Crystal & Symmetry & Case & Method & Result & experimental value \\
\hline
MnIn$_3$ & P4$_2$/mnm & - & r2SCAN & density 7.09 g/cm3; ΔE vs. competing phases 26 meV atom⁻¹; cohesive energy of the solid 2.62 eV per atom; electronic DOS g(E$_F$) 0.47 per eV per atom & - \\
YNi$_5$Ga$_7$ & Imm2 & - & r2SCAN & density 8.05 g/cm3; ΔE vs. competing phases 42 meV atom⁻¹; cohesive energy of the solid 4.10 eV per atom; electronic DOS g(E$_F$) 0.35 per eV per atom & - \\
Fe$_6$Ti$_4$O$_{15}$ & P$\bar{1}$ & - & r2SCAN+U & density 4.83 g/cm3; ΔE vs. competing phases 5 meV atom⁻¹ & - \\
Cu2SiS3 & Cmc21 & - & r2SCAN & density 3.99 g/cm3; ΔE vs. competing phases 8 meV atom⁻¹; cohesive energy of the solid 4.10 eV per atom & density 3.81 g/cm³ (high-temperature form) \\
SnWO4 & Pnna & - & r2SCAN & density 7.36 g/cm3; ΔE vs. competing phases 2 meV atom⁻¹; cohesive energy of the solid 5.79 eV per atom & - \\
FeGa & Pmna & - & r2SCAN & density 8.04 g/cm3; ΔE vs. competing phases 73 meV atom⁻¹; cohesive energy of the solid 3.80 eV per atom; electronic DOS g(E$_F$) 0.27 per eV per atom & - \\
SrCuTeF & P21/m & no spin & r2SCAN & density 5.97 g/cm3; cohesive energy of the solid 4.33 eV per atom & - \\
In$_3$S & R$\bar{3}$m & - & r2SCAN+rVV10 & density 6.35 g/cm3; ΔE vs. competing phases 67 meV atom⁻¹; cohesive energy of the solid 3.04 eV per atom; electronic DOS g(E$_F$) 0.33 per eV per atom & - \\